According to rVV10, Ta_Ti in MoTiSTe3 (P3m1, no. 156) (site fraction 1/4) has a net magnetic moment of the simulation cell (spin only) of 0.975 μ_B and a largest atomic spin magnetic moment of 0.179 μ_B.

According to SevenNet-l3i5 (machine-learned potential), the Cd3BeS2Te2 (11-20) surface (R3m, no. 160) (8.4 Å thick film) has a surface formation energy of 0.20 J/m².